DFT results

Calculations on triclinic AsS4Y (P-1) with HSE06+D3 yield a lattice constant a of 6.581 Å, a cell parameter along the b axis of 6.675 Å, a unit-cell edge length c of 7.006 Å, a mass density of 3.199 g cm⁻³, an average nearest-neighbor distance of 2.247 Å and an average interlayer spacing of 6.990 Å.
Calculations on tetragonal In5LaRu (P4/mmm) with r²SCAN yield a lattice constant a of 4.698 Å and a unit-cell edge length c of 7.683 Å.
With r²SCAN, we obtain for a La substitutional on Ti (LaTi) (site 6 of 6) in triclinic O9Ti5 (P-1) (1 in every 10 substituted) a lattice constant a of 5.704 Å, a cell parameter along the b axis of 7.289 Å, a unit-cell edge length c of 8.748 Å, an average bond length at the dopant site (6 nearest neighbors) of 2.333 Å and an atomic volume change ΔΩ/Ω0 of 6.413 %.
With r²SCAN, we obtain for monoclinic Ga2SY2 (C2/m) a lattice constant a of 7.044 Å, a cell parameter along the b axis of 4.064 Å, a unit-cell edge length c of 7.744 Å, a mass density of 5.494 g cm⁻³, an average nearest-neighbor distance of 2.667 Å and a mean bond length at the S site for 6-fold coordination of 2.840 Å.
Calculations on a Cd substitutional on Al (CdAl) (6-fold site) in mullite-type Al4Bi2O9 (1 in every 8 substituted) with r²SCAN yield a lattice constant a of 7.805 Å, a cell parameter along the b axis of 8.303 Å, a unit-cell edge length c of 5.813 Å, an average bond length at the dopant site (6 nearest neighbors) of 2.179 Å and an atomic volume change ΔΩ/Ω0 of 5.155 %.
Calculations on an Ag substitutional on Pt (AgPt) in tetragonal Mg2PtSiSr (I4mm) (1 in every 5 substituted) with r²SCAN yield a lattice constant a of 4.459 Å, a unit-cell edge length c of 11.28 Å, an average nearest-neighbor distance at the doped site of 2.507 Å and an atomic volume change ΔΩ/Ω0 of 1.205 %.
With HSE06, we obtain for an ultrathin sheet of Br6Ca2Pb a lattice constant a of 4.335 Å, a cell parameter along the b axis of 22.70 Å and a vertical height h between the lowest and highest atoms of 3.233 Å.
With r²SCAN, we obtain for a vanadium substitutional on Ti in cubic ordered Hf0.5Ti0.5Mn2 (F-43m) (1 in every 4 substituted) (remark: doubtful) a lattice constant a of 6.911 Å, an average bond length at the dopant site (16 nearest neighbors) of 2.902 Å and an atomic volume change ΔΩ/Ω0 of 0.207 %.
Calculations on rhombohedral In3Se8TiZr3 (R-3m) with PBEsol yield a lattice constant a of 7.329 Å and a unit-cell edge length c of 23.60 Å.
Calculations on a Ni substitutional on Ru (Ni_Ru) in cubic MnRuVZn (F-43m) (1 in every 8 substituted) with PBEsol (remark: doubtful) yield a lattice constant a of 5.851 Å, an average bond length at the dopant site (8 nearest neighbors) of 2.522 Å and an atomic volume change ΔΩ/Ω0 of -0.924 %.
With r²SCAN, we obtain for Ge substituting for Al in Mg3Zn8Al (R3m) (1 in 4) a lattice constant a of 5.129 Å, a unit-cell edge length c of 25.16 Å, an average bond length at the dopant site (16 nearest neighbors) of 3.054 Å and an atomic volume change ΔΩ/Ω0 of 0.535 %.
With r2SCAN+D3(BJ), we obtain for P (Amm2) a lattice constant a of 3.246 Å, a cell parameter along the b axis of 9.941 Å and a unit-cell edge length c of 7.868 Å.
Calculations on tetragonal CrFeV6 (P4/mmm) with r²SCAN yield a lattice constant a of 4.119 Å, a unit-cell edge length c of 5.855 Å, a mass density of 6.912 g cm⁻³, an average nearest-neighbor distance of 2.524 Å and a mean bond length at the Fe site for 8-fold coordination of 2.521 Å.
Calculations on cubic I6Rb2Ru (Fm-3m) with r²SCAN yield a lattice constant a of 11.31 Å, a mass density of 4.742 g cm⁻³, an average nearest-neighbor distance of 2.996 Å and a shortest interatomic contact of 2.709 Å.
With r²SCAN, we obtain for Ga substituting for Ge in BaB2GeO6 (R-3) (1 in 7) a lattice constant a of 4.880 Å, a unit-cell edge length c of 17.13 Å, an average bond length at the dopant site (6 nearest neighbors) of 1.961 Å and an atomic volume change ΔΩ/Ω0 of 0.355 %.
With r²SCAN, we obtain for Pb substituting for Sn in Nb6IrSn (Pm-3) (1 in 4) a lattice constant a of 5.225 Å, an average bond length at the dopant site (12 nearest neighbors) of 2.967 Å and an atomic volume change ΔΩ/Ω0 of 0.376 %.
Calculations on orthorhombic AlGaMgO4 (Imma) with PBEsol yield a lattice constant a of 5.780 Å, a cell parameter along the b axis of 5.858 Å, a unit-cell edge length c of 8.255 Å, a mass density of 4.396 g cm⁻³, an average nearest-neighbor distance of 1.941 Å and a mean bond length at the Mg site for 4-fold coordination of 1.961 Å.
With r2SCAN+D3(BJ), we obtain for monoclinic Br2Cl2Hf (P2/c) a lattice constant a of 6.340 Å, a cell parameter along the b axis of 7.949 Å and a unit-cell edge length c of 6.194 Å.
With r²SCAN, we obtain for an Ag substitutional on Zn (AgZn) in tetragonal Cu2Sc2Zn (P4/mbm) (1 in every 6 substituted) a lattice constant a of 7.067 Å, a unit-cell edge length c of 3.395 Å, an average bond length at the dopant site (14 nearest neighbors) of 3.107 Å and an atomic volume change ΔΩ/Ω0 of 0.532 %.
Calculations on trigonal S8TaVW2 (P3m1) with rVV10 yield a lattice constant a of 3.253 Å and a unit-cell edge length c of 24.62 Å.
Calculations on NbNi2 (Fd-3m) with r²SCAN yield a lattice constant a of 6.732 Å.
With r²SCAN, we obtain for a Pb substitutional on Ag (PbAg) in rhombohedral AgF6Rh (R-3) (1 in every 4 substituted) a lattice constant a of 5.134 Å, a unit-cell edge length c of 14.65 Å, an average bond length at the dopant site (6 nearest neighbors) of 2.408 Å and an atomic volume change ΔΩ/Ω0 of 4.617 %.
Calculations on Se substituting for Zn in Zn3N2 (Ia-3) (1 in 24) with r²SCAN yield a lattice constant a of 9.847 Å and an atomic volume change ΔΩ/Ω0 of 3.991 %.
Calculations on monoclinic In3La3Zn8 (C2/m) with r²SCAN yield a lattice constant a of 14.31 Å, a cell parameter along the b axis of 9.766 Å and a unit-cell edge length c of 4.491 Å.
With r²SCAN, we obtain for a Sn substitutional on Ga (SnGa) in tetragonal AlGa2In3Sb6 (P-4m2) (1 in every 4 substituted) a lattice constant a of 4.542 Å, a unit-cell edge length c of 19.18 Å, an average bond length at the dopant site (4 nearest neighbors) of 2.877 Å and an atomic volume change ΔΩ/Ω0 of 2.958 %.
Experimentally, CdSe (P63mc) has a density of 5.653 g/cm³. With HSE06, we obtain for tetragonal CdSe (P4_2/mnm) a lattice constant a of 7.476 Å, a unit-cell edge length c of 4.366 Å, a mass density of 5.210 g cm⁻³, an average nearest-neighbor distance of 2.635 Å and a shortest interatomic contact of 2.635 Å.
Calculations on a Mn substitutional on Co (Mn_Co) in tetragonal CoP2SrV (I-4m2) (1 in every 5 substituted) with r²SCAN yield a lattice constant a of 3.856 Å, a unit-cell edge length c of 12.17 Å, an average bond length at the dopant site (4 nearest neighbors) of 2.373 Å and an atomic volume change ΔΩ/Ω0 of 1.283 %.
Calculations on a N substitutional on C (NC) in tetragonal CIn2Ni6 (P4/mmm) (1 in every 4 substituted) with r²SCAN yield a lattice constant a of 3.806 Å, a unit-cell edge length c of 7.411 Å, an average bond length at the dopant site (6 nearest neighbors) of 1.904 Å and an atomic volume change ΔΩ/Ω0 of 0.088 %.
With r²SCAN, we obtain for a Ge substitutional on Ga (GeGa) in rhombohedral ordered In0.25Ga0.75P0.25Sb0.75 (R3m) (1 in every 12 substituted) a lattice constant a of 8.607 Å, a unit-cell edge length c of 10.53 Å, an average bond length at the dopant site (4 nearest neighbors) of 2.651 Å and an atomic volume change ΔΩ/Ω0 of 0.770 %.
With r²SCAN, we obtain for trigonal ordered Cd0.125Zn0.875O (P3m1) a lattice constant a of 3.264 Å and a unit-cell edge length c of 21.32 Å.
Calculations on Sc substituting for Ta in C15 TaV2 (Fd-3m) (12.5% Sc) with PBEsol yield a lattice constant a of 7.074 Å, an average bond length at the dopant site (16 nearest neighbors) of 2.998 Å and an atomic volume change ΔΩ/Ω0 of 1.016 %.
Calculations on Pd substituting for Ta in TaCo2Al (Fm-3m) (1 in 8) with PBEsol yield a lattice constant a of 5.868 Å, an average bond length at the dopant site (8 nearest neighbors) of 2.621 Å and an atomic volume change ΔΩ/Ω0 of -1.050 %.